Task: estimate the CCSD(T)//ωB97X-D3(BJ) result for the dissociation of gaseous Pt(OH)$_2$ into Pt(OH) and OH (remark: not checked against measurements; a ground state's spin is unsure).
Answer: bond dissociation energy at 0 K 3.45 eV

Q: What does PBE0-D3(BJ)//ωB97X-D3(BJ) give for the gas-phase dissociation BMe → B + CH3 (remark: not checked against measurements)?
A: The bond dissociation energy at 0 K is 3.92 eV.

Task: estimate the B2GP-PLYP-D3(BJ)//ωB97X-D3(BJ) result for the gas-phase bond fission of SiFClI$_2$ yielding SiFClI + I (remark: not checked against measurements).
Answer: bond dissociation energy at 0 K 3.07 eV

Task: estimate the ωB97M-V//ωB97X-D3(BJ) result for the gas-phase bond fission of AsOCl$_3$ yielding AsCl$_3$ + O (remark: not checked against measurements).
Answer: bond dissociation energy at 0 K 2.86 eV

Task: estimate the ωB97M-V//ωB97X-D3(BJ) result for the gas-phase dissociation Al(dmae) → Al + dmae (dmae: 2-dimethylaminoethoxo) (remark: not checked against measurements).
Answer: bond dissociation energy at 0 K 5.32 eV

Q: What does B2GP-PLYP-D3(BJ)//ωB97X-D3(BJ) give for the gas-phase dissociation ZrCl2(OEt) → ZrCl(OEt) + Cl (remark: not checked against measurements; a ground state's spin is unsure)?
A: The bond dissociation energy at 0 K is 5.42 eV.

Q: What does r2SCAN-D4//ωB97X-D3(BJ) give for the gas-phase dissociation MoMe2 → MoMe + CH3 (remark: not checked against measurements)?
A: The bond dissociation energy at 0 K is 2.20 eV.

Task: estimate the B2GP-PLYP-D3(BJ)//ωB97X-D3(BJ) result for the gas-phase bond fission of IrH(CO)$_3$ yielding Ir(CO)$_3$ + H (remark: not checked against measurements).
Answer: bond dissociation energy at 0 K 3.30 eV